Computed values

We ran r²SCAN on CrGe2Se2S (Immm) and found that its S–neighbour distance averaged over the 6 closest atoms is 2.681 Å. We ran PBE+D3(BJ) on BiSb3S2Te4 (Cm) and found that its S–neighbour distance averaged over the 6 closest atoms is 2.922 Å. When SnPb4SeTe2S2 (Imm2, #44) is calculated with PBE, the S–neighbour distance averaged over the 6 closest atoms is 3.086 Å.